{"compound": "Sr2Rh4BiAs3", "space_group": "No. 115", "method": "r²SCAN", "mean Bader basin volume (Sr) [Å³]": 17.8, "mean Bader basin volume (Rh) [Å³]": 20.4, "mean Bader basin volume (Bi) [Å³]": 22.6, "mean Bader basin volume (As) [Å³]": 20.0}
{"compound": "TiMnRh4Zn2", "space_group": "P4/mmm", "method": "r²SCAN", "mean Bader basin volume (Ti) [Å³]": 8.9, "mean Bader basin volume (Mn) [Å³]": 10.2, "mean Bader basin volume (Rh) [Å³]": 17.1, "mean Bader basin volume (Zn) [Å³]": 10.9}
{"compound": "Bi2NiScO6", "space_group": "No. 7", "method": "r2SCAN+U", "mean Bader basin volume (Bi) [Å³]": 16.2, "mean Bader basin volume (Ni) [Å³]": 8.8, "mean Bader basin volume (Sc) [Å³]": 8.2, "mean Bader basin volume (O) [Å³]": 12.5}
{"compound": "PbC4N6", "space_group": "Pnma", "method": "r²SCAN", "mean Bader basin volume (Pb) [Å³]": 21.3, "mean Bader basin volume (C) [Å³]": 7.6, "mean Bader basin volume (N) [Å³]": 18.5}
{"compound": "SrMg8Zn4", "space_group": "No. 139", "method": "r²SCAN", "mean Bader basin volume (Sr) [Å³]": 21.2, "mean Bader basin volume (Mg) [Å³]": 10.9, "mean Bader basin volume (Zn) [Å³]": 38.4}
{"compound": "Ce2PuN2Te2", "space_group": "No. 12", "method": "r²SCAN", "mean Bader basin volume (Ce) [Å³]": 20.5, "mean Bader basin volume (Pu) [Å³]": 19.7, "mean Bader basin volume (N) [Å³]": 14.9, "mean Bader basin volume (Te) [Å³]": 39.4}
{"compound": "GaAl3N4", "space_group": "No. 8", "method": "r²SCAN", "mean Bader basin volume (Ga) [Å³]": 8.9, "mean Bader basin volume (Al) [Å³]": 3.8, "mean Bader basin volume (N) [Å³]": 16.2}
{"compound": "C6H9Cl3N2O5Sn", "space_group": "No. 2", "method": "r2SCAN+rVV10", "mean Bader basin volume (N) [Å³]": 13.9, "mean Bader basin volume (H) [Å³]": 4.4, "mean Bader basin volume (Sn) [Å³]": 11.3, "mean Bader basin volume (C) [Å³]": 8.3, "mean Bader basin volume (O) [Å³]": 16.4, "mean Bader basin volume (Cl) [Å³]": 32.6}
{"compound": "La2MgBi", "space_group": "No. 123", "method": "r2SCAN+rVV10", "mean Bader basin volume (La) [Å³]": 28.3, "mean Bader basin volume (Mg) [Å³]": 27.4, "mean Bader basin volume (Bi) [Å³]": 41.9}
{"compound": "La6Fe", "space_group": "No. 62", "method": "r²SCAN", "mean Bader basin volume (La) [Å³]": 36.6, "mean Bader basin volume (Fe) [Å³]": 26.6}
{"compound": "Ba3InGaGe2", "space_group": "Imm2", "method": "r²SCAN", "mean Bader basin volume (Ba) [Å³]": 31.5, "mean Bader basin volume (In) [Å³]": 31.3, "mean Bader basin volume (Ga) [Å³]": 26.6, "mean Bader basin volume (Ge) [Å³]": 39.1}
{"compound": "ScRhIr2B2", "space_group": "Cmmm", "method": "r²SCAN", "mean Bader basin volume (Sc) [Å³]": 11.3, "mean Bader basin volume (Rh) [Å³]": 15.8, "mean Bader basin volume (Ir) [Å³]": 18.0, "mean Bader basin volume (B) [Å³]": 6.7}
{"compound": "Sr5Ga9", "space_group": "No. 166", "method": "r²SCAN", "mean Bader basin volume (Sr) [Å³]": 20.4, "mean Bader basin volume (Ga) [Å³]": 25.8}
{"compound": "Pt2Bi2Te", "space_group": "No. 11", "method": "r2SCAN+rVV10", "mean Bader basin volume (Pt) [Å³]": 22.9, "mean Bader basin volume (Bi) [Å³]": 25.9, "mean Bader basin volume (Te) [Å³]": 28.9}
{"compound": "La2Pd3Ge4Si", "space_group": "No. 115", "method": "r²SCAN", "mean Bader basin volume (La) [Å³]": 21.8, "mean Bader basin volume (Pd) [Å³]": 20.3, "mean Bader basin volume (Ge) [Å³]": 18.0, "mean Bader basin volume (Si) [Å³]": 18.7}
{"compound": "Fr2ICl", "space_group": "No. 166", "method": "r2SCAN+rVV10", "mean Bader basin volume (Fr) [Å³]": 46.4, "mean Bader basin volume (I) [Å³]": 62.5, "mean Bader basin volume (Cl) [Å³]": 40.5}